{"formula": "2L MoS2 (R-type, AbA BcB → AbA CaC sliding)", "case": "under -2% biaxial strain, stacking listed bottom to top, anions in uppercase", "xc": "rev-vdW-DF2", "remark": "not checked against measurements; this method probably binds layers somewhat too strongly", "interlayer cohesive energy [meV Å⁻²]": 22.76, "energy barrier to lateral sliding of the layers [meV per unit cell]": 14.89, "activation energy per unit area for layer sliding [meV Å⁻²]": 1.789}
{"formula": "5-layer stack of H-MoTe2 in AbA CaC AbA BcB CaC stacking", "case": "registry given bottom first, anions in caps", "xc": "optB86b-vdW", "remark": "not checked against measurements; sensitive to the choice of valence shells", "binding energy per pair of adjacent layers [meV Å⁻²]": 24.93}